| Formula | Case | Method | Remark | Average energy above EV of the second-lowest majority-spin Zr d-derived level in the CB [eV] | Second-lowest majority-spin Zr d resonant band minimum in the conduction band relative to the VBM [eV] | E_top of the second-lowest majority-spin Zr d conduction-band level − E_VBM [eV] | Occupation of the second-lowest majority-spin Zr d level in the CB [%] | Zr character of the second-lowest majority-spin Zr d resonance in the conduction band [%] |
|---|---|---|---|---|---|---|---|---|
| F-43m InAs host with zirconium incorporated at 3.12% of the indium lattice positions (5.6×10²⁰ cm⁻³) | periodic array of neutral dopants, at the undoped r2SCAN+rVV10 lattice, site symmetry 222, no spin-orbit coupling | DFT-r2SCAN | not checked against measurements; another form is close in energy, and other methods may prefer it; dopant states pin the Fermi level, so the carrier count is an estimate | 1.47 | 1.42 | 1.55 | 0.0 | 59 |